SiMe3(OMe) adsorbed on hydroxylated monoclinic HfO2(-111), with 2.3 terminal OH and 2.3 bridging OH per nm², coverage 0.76 per nm², intact
functional: r2SCAN+rVV10
remark: at best metastable, as a reacted form is lower in r2SCAN+rVV10
d_min(O_ads-Hf_surf): 2.32 angstrom
largest change in Si-O bond length on adsorption: 0.070 angstrom
largest change in C-O bond length on adsorption: 0.038 angstrom